r2SCAN+rVV10 gives reconstructed hydroxylated tetragonal SrTiO3(001) with SrO termination, μ2-OH bridging two Sr plus lattice OH, after substitution of 6.6 OH/nm² by Cl (surface unit cell of 1.21 nm²) (remark: a rebuilt layer, which a real surface needn't reach) an E_vac(modified) − E_vac(unmodified), each relative to the potential deep in the slab of 2.55 eV.
RPBE//r2SCAN+rVV10 predicts that 4H-SiC(000-1), with one H on each top C atom, after adsorbing 1.0 HF per nm² (0.98 nm² cell) (remark: a rebuilt layer, which a real surface needn't reach; on the hexagonally stacked one of this polytype's two terraces; r2SCAN+rVV10 missed its lab check on level shifts) has an E_vac(modified) − E_vac(unmodified), each relative to the potential deep in the slab of 0.51 eV.
HSE06//r2SCAN+rVV10 gives Ge(111) with top-site H termination (one H per top Ge atom) and 7.2 F per nm² substituted for H (surface unit cell of 1.25 nm²) (remark: r2SCAN+rVV10 missed its lab check on level shifts) an E_vac(modified) − E_vac(unmodified), each relative to the potential deep in the slab of 2.97 eV.
RPBE//r2SCAN+rVV10 gives diamond(100)-(2×1), with one H on each dimer atom, after adsorbing 7.9 O per nm² (1.01 nm² cell) (remark: r2SCAN+rVV10 missed its lab check on level shifts) an E_vac(modified) − E_vac(unmodified), each relative to the potential deep in the slab of 0.93 eV.